We ran PBEsol on In3ScO6 (space group R32) and found that its energy difference ΔE with respect to the R3 ordered configuration is -0.694 meV atom⁻¹.